DFT results

According to r²SCAN, K2RuF6 [P-3m1] has an average volume per atom of 14.5 Å³/atom.
According to HSE06, Ca2ZnSb2 [C2/m] has an average volume per atom of 27.7 Å³/atom.
At the PET-OMat-S (machine-learned potential) level, CsSrH3 [Pm-3m] (+2% uniaxial strain along [001]) shows an average volume per atom of 23.7 Å³/atom.
At the PBEsol level, LuSnO [P4/nmm] shows an average volume per atom of 18.7 Å³/atom.
At the MEAM (force field) level, TiNiAl6 [C2] (uniaxially strained by -1.6% along [100]) shows an average volume per atom of 15.2 Å³/atom.
According to r²SCAN, Ca3ScNSb2 [Immm] (uniaxially strained by +1% along [010]) has an average volume per atom of 24.5 Å³/atom.
At the PET-OMat-S (machine-learned potential) level, ordered Cd0.5Zn0.5Te [Fdd2] shows an average volume per atom of 32.8 Å³/atom.
According to r²SCAN, ScNbRuIn [P4mm] has an average volume per atom of 18.7 Å³/atom.